Simulation summary

1. CsKTe₃ (Cmc2₁): G0W0 with the Wannier-Mott model (from r2SCAN) lowest direct exciton energy (G0W0+BSE) 1.28 eV